Simulation summary

| compound | case | method | remark | result |
|---|---|---|---|---|
| glassy Ga₂O₃ | O atom (neighbours Ga at 1.83 Å (which has 4 O), Ga at 1.89 Å (4 O), Ga at 1.94 Å (5 O)), defect-free, quenched sample 6, 1 eV broadening, energy scale calibrated to ZnO's measured peak | r2SCAN with a full core hole | not checked against measurements; a learned potential made the glass | peak cross-section of the O K-edge absorption (1st of 2 peaks) 1.27 Mb; peak cross-section of the O K-edge absorption (2nd of 2 peaks) 1.05 Mb |
| reduced-density amorphous InGaZnO₄ (ρ = 5.24 g cm⁻³) | O atom (neighbours Ga at 1.91 Å (which has 4 O), Zn at 2.08 Å (5 O), In at 2.16 Å (6 O), In at 2.16 Å (5 O)), defect-free, quenched sample 6, 1 eV broadening, energy scale calibrated to ZnO's measured peak | LAK with a full core hole on r2SCAN geometries | not checked against measurements; a learned potential made the glass | peak cross-section of the O K-edge absorption (1st of 4 peaks) 0.81 Mb; peak cross-section of the O K-edge absorption (2nd of 4 peaks) 0.83 Mb; peak cross-section of the O K-edge absorption (3rd of 4 peaks) 0.79 Mb; peak cross-section of the O K-edge absorption (4th of 4 peaks) 0.36 Mb |
| a-Ga-Zn-O (cation ratio Ga:Zn = 2:1) | O atom (neighbours Ga at 1.82 Å (which has 4 O), Ga at 1.97 Å (5 O), Ga at 2.11 Å (5 O), Ga at 2.24 Å (5 O)), defect-free, quenched sample 5, 1 eV broadening, energy scale calibrated to ZnO's measured peak | r2SCAN with a full core hole | not checked against measurements; a learned potential made the glass | peak cross-section of the O K-edge absorption (1st of 4 peaks) 0.85 Mb; peak cross-section of the O K-edge absorption (2nd of 4 peaks) 0.88 Mb; peak cross-section of the O K-edge absorption (3rd of 4 peaks) 1.10 Mb; peak cross-section of the O K-edge absorption (4th of 4 peaks) 0.32 Mb |
| amorphous In-Ga oxide (In:Ga = 2:1) | O atom (neighbours Ga at 1.92 Å (which has 5 O), In at 2.09 Å (5 O), In at 2.18 Å (6 O)), defect-free, quenched sample 4, 1 eV broadening, energy scale calibrated to ZnO's measured peak | r2SCAN with half a core hole | not checked against measurements; a learned potential made the glass | peak cross-section of the O K-edge absorption (1st of 2 peaks) 0.78 Mb; peak cross-section of the O K-edge absorption (2nd of 2 peaks) 1.26 Mb |
| non-crystalline In–Ga–Zn oxide with [In]:[Ga]:[Zn] = 3:2:1 | O atom (neighbours Ga at 1.91 Å (which has 5 O), In at 2.12 Å (6 O), In at 2.22 Å (6 O), In at 2.45 Å (6 O)), defect-free, quenched sample 7, 1 eV broadening, energy scale calibrated to ZnO's measured peak | r2SCAN with half a core hole | not checked against measurements; a learned potential made the glass | peak cross-section of the O K-edge absorption (1st of 4 peaks) 0.88 Mb; peak cross-section of the O K-edge absorption (2nd of 4 peaks) 0.82 Mb; peak cross-section of the O K-edge absorption (3rd of 4 peaks) 0.75 Mb; peak cross-section of the O K-edge absorption (4th of 4 peaks) 0.83 Mb |
| a-Ga-Zn-O (cation ratio Ga:Zn = 5:1) | O atom (neighbours Ga at 1.91 Å (which has 4 O), Ga at 1.92 Å (4 O), Ga at 1.95 Å (5 O); 1.63 Å from the defect) at an O vacancy (charge +2; the missing O was bonded to 2 Ga and 1 Zn; nearest metals Ga at 1.8 Å, Zn at 2.4 Å, Ga at 2.5 Å, Ga at 3.2 Å and Ga at 3.5 Å), 1 eV broadening, energy scale calibrated to ZnO's measured peak | LAK with a full core hole on r2SCAN geometries | not checked against measurements; a learned potential made the glass | peak cross-section of the O K-edge absorption (1st of 3 peaks) 1.38 Mb; peak cross-section of the O K-edge absorption (2nd of 3 peaks) 0.80 Mb; peak cross-section of the O K-edge absorption (3rd of 3 peaks) 0.63 Mb |
| non-crystalline In–Ga–Zn oxide with [In]:[Ga]:[Zn] = 1:4:1 | O atom (neighbours Ga at 1.79 Å (which has 4 O), Ga at 1.88 Å (5 O), Ga at 2.21 Å (5 O); 3.57 Å from the defect) at an O vacancy (charge +2; the missing O was bonded to 1 In, 2 Ga and 1 Zn; nearest metals In at 2.4 Å, Ga at 2.5 Å, Zn at 2.7 Å, Ga at 2.8 Å and Zn at 3.2 Å), 1 eV broadening, energy scale calibrated to ZnO's measured peak | r2SCAN with half a core hole | not checked against measurements; a learned potential made the glass; includes a lasting rearrangement of the glass | peak cross-section of the O K-edge absorption (1st of 4 peaks) 1.12 Mb; peak cross-section of the O K-edge absorption (2nd of 4 peaks) 0.89 Mb; peak cross-section of the O K-edge absorption (3rd of 4 peaks) 0.57 Mb; peak cross-section of the O K-edge absorption (4th of 4 peaks) 0.53 Mb |
| amorphous In-Zn oxide (In:Zn = 5:1) | O atom (neighbours In at 2.10 Å (which has 5 O), In at 2.16 Å (6 O), In at 2.23 Å (6 O), In at 2.38 Å (6 O)), defect-free, quenched sample 7, rearranged to a lower form, 1 eV broadening, energy scale calibrated to ZnO's measured peak | r2SCAN with half a core hole | not checked against measurements; a learned potential made the glass | peak cross-section of the O K-edge absorption (1st of 3 peaks) 1.03 Mb; peak cross-section of the O K-edge absorption (2nd of 3 peaks) 1.09 Mb; peak cross-section of the O K-edge absorption (3rd of 3 peaks) 0.67 Mb |
| non-crystalline In–Ga–Zn oxide with [In]:[Ga]:[Zn] = 2:1:3 | O atom (neighbours Ga at 1.91 Å (which has 4 O), Zn at 1.96 Å (4 O), Zn at 2.04 Å (4 O), Zn at 2.07 Å (4 O); 2.21 Å from the defect) at an O vacancy (charge +2; the missing O was bonded to 2 Ga and 2 Zn; nearest metals Ga at 2.1 Å, Zn at 2.2 Å, Zn at 2.4 Å, Ga at 2.4 Å and Zn at 3.2 Å), 1 eV broadening, energy scale calibrated to ZnO's measured peak | LAK with a full core hole on r2SCAN geometries | not checked against measurements; a learned potential made the glass | peak cross-section of the O K-edge absorption (1st of 3 peaks) 1.09 Mb; peak cross-section of the O K-edge absorption (2nd of 3 peaks) 0.63 Mb; peak cross-section of the O K-edge absorption (3rd of 3 peaks) 0.57 Mb |
| amorphous In-Zn oxide (In:Zn = 1:1) | O atom (neighbours Zn at 2.06 Å (which has 4 O), Zn at 2.17 Å (5 O), In at 2.22 Å (6 O), In at 2.29 Å (6 O), In at 2.29 Å (6 O)), defect-free, quenched sample 6, 1 eV broadening, energy scale calibrated to ZnO's measured peak | r2SCAN with a full core hole | not checked against measurements; a learned potential made the glass | peak cross-section of the O K-edge absorption (1st of 3 peaks) 1.07 Mb; peak cross-section of the O K-edge absorption (2nd of 3 peaks) 0.86 Mb; peak cross-section of the O K-edge absorption (3rd of 3 peaks) 0.90 Mb |
| a-In-Zn-O (cation ratio In:Zn = 2:1) | O atom (neighbours In at 2.15 Å (which has 6 O), In at 2.16 Å (5 O), In at 2.22 Å (6 O), Zn at 2.39 Å (5 O)), defect-free, quenched sample 5, 1 eV broadening, energy scale calibrated to ZnO's measured peak | LAK with a full core hole on r2SCAN geometries | not checked against measurements; a learned potential made the glass | peak cross-section of the O K-edge absorption (1st of 3 peaks) 1.01 Mb; peak cross-section of the O K-edge absorption (2nd of 3 peaks) 0.67 Mb; peak cross-section of the O K-edge absorption (3rd of 3 peaks) 0.44 Mb |
| amorphous In-Ga-Zn oxide (In:Ga:Zn = 1:2:1) | O atom (neighbours Ga at 1.87 Å (which has 4 O), Zn at 2.08 Å (4 O), In at 2.18 Å (6 O), In at 2.40 Å (6 O); 2.6 Å from the defect) at an O vacancy (charge +2; the missing O was bonded to 1 In and 2 Ga; nearest metals In at 2.4 Å, Ga at 2.4 Å, Zn at 2.7 Å, Zn at 2.8 Å and Zn at 3.0 Å), 1 eV broadening, energy scale calibrated to ZnO's measured peak | r2SCAN with half a core hole | not checked against measurements; a learned potential made the glass | peak cross-section of the O K-edge absorption (1st of 3 peaks) 1.25 Mb; peak cross-section of the O K-edge absorption (2nd of 3 peaks) 1.06 Mb; peak cross-section of the O K-edge absorption (3rd of 3 peaks) 0.94 Mb |
| non-crystalline In–Ga–Zn oxide with [In]:[Ga]:[Zn] = 3:1:2 | O atom (neighbours Ga at 1.81 Å (which has 4 O), In at 2.07 Å (6 O), In at 2.14 Å (6 O)), defect-free, quenched sample 6, 1 eV broadening, energy scale calibrated to ZnO's measured peak | r2SCAN with half a core hole | not checked against measurements; a learned potential made the glass | peak cross-section of the O K-edge absorption (1st of 2 peaks) 1.04 Mb; peak cross-section of the O K-edge absorption (2nd of 2 peaks) 0.97 Mb |
| non-crystalline In–Ga–Zn oxide with [In]:[Ga]:[Zn] = 2:3:1 | O atom (neighbours Ga at 1.87 Å (which has 4 O), Ga at 1.88 Å (4 O), Ga at 1.92 Å (4 O); 2.9 Å from the defect) at an O vacancy (charge 0; the missing O was bonded to 1 In and 2 Ga; nearest metals Ga at 1.6 Å, In at 1.7 Å, Ga at 2.8 Å, Ga at 3.2 Å and Ga at 3.6 Å), 1 eV broadening, energy scale calibrated to ZnO's measured peak | r2SCAN with a full core hole | not checked against measurements; a learned potential made the glass; includes a lasting rearrangement of the glass | peak cross-section of the O K-edge absorption (1st of 2 peaks) 1.52 Mb; peak cross-section of the O K-edge absorption (2nd of 2 peaks) 1.05 Mb |
| amorphous In-Zn oxide (In:Zn = 1:2) | O atom (neighbours Zn at 1.91 Å (which has 3 O), Zn at 1.95 Å (4 O), Zn at 2.00 Å (4 O), Zn at 2.07 Å (5 O); 2.73 Å from the defect) at an O vacancy (charge 0; the missing O was bonded to 1 In and 3 Zn; nearest metals In at 1.9 Å, Zn at 2.0 Å, Zn at 2.5 Å, Zn at 2.6 Å and Zn at 3.3 Å), 1 eV broadening, energy scale calibrated to ZnO's measured peak | r2SCAN with a full core hole | not checked against measurements; a learned potential made the glass; the structure isn't a minimum in HSE06; includes a lasting rearrangement of the glass | peak cross-section of the O K-edge absorption (1st of 3 peaks) 1.06 Mb; peak cross-section of the O K-edge absorption (2nd of 3 peaks) 1.00 Mb; peak cross-section of the O K-edge absorption (3rd of 3 peaks) 0.56 Mb |
| a-Ga-Zn-O (cation ratio Ga:Zn = 1:1) | O atom (of a hydroxyl; neighbours Ga at 1.85 Å (which has 4 O), Zn at 1.97 Å (4 O); H at 0.984 Å; 0.98 Å from the defect) at interstitial H (charge +1; as a hydroxyl; nearest metals Ga at 2.4 Å, Zn at 2.5 Å, Ga at 2.6 Å, Zn at 3.1 Å and Zn at 3.1 Å), 1 eV broadening, energy scale calibrated to ZnO's measured peak | r2SCAN with half a core hole | not checked against measurements; a learned potential made the glass; includes a lasting rearrangement of the glass | peak cross-section of the O K-edge absorption (the only peak) 1.49 Mb |